Simulation summary

GFN1-xTB (tight binding) gives Cu$_{4}$CdHgBr$_{8}$ (space group No. 38) a B$_{0}$ of 16 GPa. DFT (PBEsol) predicts that Sc5HfLi4 (space group P4/mmm) has a B$_{0}$ of 38 GPa. DFT (PBEsol) gives TiFePd$_{2}$ (space group No. 139) a B$_{0}$ of 191 GPa. PET-OMat-S (machine-learned potential) gives BaNiBi$_{2}$ (space group No. 63) a B$_{0}$ of 45 GPa.